Calculated properties

Sr2PdZn (R3m, no. 160), neutral Zn-on-Pd antisite, 28-atom host supercell by DFT (PBEsol) → electronic density of states near the Fermi level (within about 0.4 eV) 0.667 states/eV per atom